formula, space group, system, method, remark, result
KSbO3, R-3, "(10-11) surface, 4.5 Å film", PBEsol+D3, -, calculated smallest valence-to-conduction band gap at the same k-point 2.678 eV
calcite-type scandium borate, -, "Ge-on-B substitution, 1/6 substitution", LDA, -, calculated largest spacing between adjacent energy levels near the Fermi level 2.398 eV; calculated gap between the highest occupied and lowest unoccupied levels 0.371 eV
WMoO4, Cm, -, PBE+D3(BJ), -, "a-axis length 10.09 Å; unit-cell parameter b 2.824 Å; lattice parameter c 4.892 Å; ρ 8.296 g/cc; ⟨dNN⟩ 2.035 Å; ∠(a, c) of the conventional cell 99.31 °"
RhLaGe3(100) slab, I4mm, film thickness 8.8 Å, r2SCAN+rVV10, doubtful: it includes the strain energy of another functional's geometry, surface energy 1.2 J/m²
MoWSeTe3, P21/m, -, r2SCAN+rVV10, -, "a-axis length 6.031 Å; unit-cell parameter b 3.487 Å; lattice parameter c 14.07 Å; ρ 8.322 g/cc; ⟨dNN⟩ 2.630 Å; ∠(a, c) of the conventional cell 90.78 °"
InAlSc2Si4O14, C2, -, r2SCAN, -, volume per atom 11 A^3/atom
AuLi3, Fm-3m, "Ga-on-Li substitution (next to 8 Li), 1/24 substitution", PET-OMAD-S (machine-learned potential), -, energy of substitution -0.3 eV
potassium tetrachloropalladate(II), P4/mmm, "neutral vacant Pd site, +0.75% biaxial (001) strain, 28-atom supercell, elemental reference states", PBEsol, -, formation energy 3.5 eV
aluminum antimonide(110) slab, Cmcm, film thickness 8.4 Å, PBEsol, -, ⟨dNN⟩ 2.740 Å; slab thickness d between the centres of the outermost atoms 7.239 Å; closest atom–atom distance 2.727 Å
CuPt-ordered In0.5Ga0.5As, -, -, PBEsol, -, volume per atom 26 A^3/atom
Zn3AlGa4, Imm2, -, PBE, -, formation energy per atom 0.1 eV/atom
TiP-type zirconium monoarsenide, -, "P-on-As substitution (site 1 of 2), 1/16 substitution", MACE-MPA-0 (machine-learned potential), -, energy of substitution -0.6 eV